Calculated properties

[r2SCAN+rVV10] wurtzite-phase ZnO (101̄0) surface without adsorbates, etch step NF3(g) → F (on 1 Zn) + F (on 2 Zn) + NF (on 1 O), with the surface's Zn-O formed, and Zn-O parted (NF3 breaking its N-F bond), in-plane cell area of 1.34 nm²: fluorine–nitrogen separation in the transition state for the bond that breaks = 1.71 Å